Simulation summary

crystal  symmetry  system  method  result
Pb5Si7  P3m1  -  PBEsol  density of states within about 0.4 eV of the Fermi energy 0.303 states/eV per atom
Mo<sub>2</sub>Ru intermetallic  Fd-3m  -  LDA  density of states within about 0.4 eV of the Fermi energy 0.750 states/eV per atom
ordered V<sub>2</sub>Te<sub>0.5</sub>Se<sub>0.5</sub>  Imma  -  r2SCAN+rVV10  density of states within about 0.4 eV of the Fermi energy 0.778 states/eV per atom; ΔH<sub>mix</sub> relative to V<sub>2</sub>Se (P4/nmm) and V<sub>2</sub>Te (P4/nmm) -0.394 meV per atom
In<sub>2</sub>Ga<sub>2</sub>NP<sub>2</sub>As  Pmm2  -  HSE06  density of states within about 0.4 eV of the Fermi energy 0.017 states/eV per atom; ΔH<sub>mix</sub> relative to In<sub>4</sub>NP<sub>2</sub>As (Pmm2) and Ga<sub>4</sub>NP<sub>2</sub>As (Pmm2) 47.73 meV per atom
ordered Sn<sub>0.25</sub>Ge<sub>1.75</sub>C  P3m1  -  HSE06  density of states within about 0.4 eV of the Fermi energy 0.113 states/eV per atom
Cu<sub>2</sub>ZnGeSe<sub>3</sub>Te  Cm  -  GAM  density of states within about 0.4 eV of the Fermi energy 0.167 states/eV per atom
marcasite-type RuN<sub>2</sub>  -  -  r2SCAN+rVV10  density of states within about 0.4 eV of the Fermi energy 0.451 states/eV per atom
TiNbRu<sub>4</sub>Rh<sub>2</sub>Al<sub>4</sub>  C2/m  -  HSE06  density of states within about 0.4 eV of the Fermi energy 0.201 states/eV per atom; G<sub>Hill</sub> 126.9 GPa; Hill-averaged Young's modulus 322.6 GPa; maximum zone-centre vibrational frequency of the computational cell 352.1 cm^-1; Hill-averaged Poisson ratio 0.271; v<sub>L</sub> (polycrystal) 6.835 km/s
V<sub>3</sub>Cr<sub>2</sub>W<sub>7</sub> intermetallic  Immm  +2.4% biaxial strain in the (100) plane  PBEsol  density of states within about 0.4 eV of the Fermi energy 0.541 states/eV per atom; strain energy E<sub>s</sub> 21.71 meV per atom; half-trace of the in-plane stress tensor (compression negative) 9.598 GPa
lanthanum selenide (La<sub>2</sub>Se)  Cmc2<sub>1</sub>  -  PBEsol  density of states within about 0.4 eV of the Fermi energy 1.388 states/eV per atom
zirconium cobalt silicide (ZrCoSi)  P4/nmm  -  LDA (VWN)  density of states within about 0.4 eV of the Fermi energy 0.772 states/eV per atom
HfSnZrSe<sub>5</sub>Te  Cm  -  SOGGA  density of states within about 0.4 eV of the Fermi energy 0.220 states/eV per atom